| Crystal | Case | Theory | Remark | Result |
|---|---|---|---|---|
| surface reaction MoCl<sub>4</sub>_ads → MoCl<sub>3</sub>_ads + Cl_ads on Mo(110) with 14.3 × 10¹⁴ cm⁻² of preadsorbed Al | in-plane cell area 1.12 nm² | r²SCAN+rVV10//rev-vdW-DF2 | the same calculation in rev-vdW-DF2 missed its lab check on clean surfaces' barriers; further bonds break past the saddle | apparent activation energy relative to the gas-phase reactant -3.21 eV; transition-state destabilisation relative to the clean surface, both energies referenced to the gas (positive = less stable) 2.52 eV |
| a free-standing (001) film of 6 cation layers cut from tetragonal (P42/nmc) Hf0.5Zr0.5O2 | indexed on a 3.6 × 3.6 × 5.2 Å cell, Hf and Zr in alternate planes, with 1 HF taken up on each face per 26 Å² cell | r²SCAN+rVV10 | not checked against measurements; the film left that phase as it relaxed, and what it became depends on the search; sensitive to the arrangement of H | mean bond distance of OH bridging 2 cations on the side with the higher vacuum level 2.15 Å; atoms-in-molecules (AIM) charge averaged over OH species bonded to 2 cations on the face with the higher-lying vacuum level -0.68 e |